cubic cobalt (Co) [Fm-3m, no. 225], Ag solute atom at the (111) surface, substitutional Ag in the Co edge row of a close-packed step (type B, triangular microfacet), Ag–Ag spacing 7.3 Å along the step, unreconstructed vicinal (332) with 11.3 Å terraces by PBEsol -> magnetic moment of Ag 0.0 μB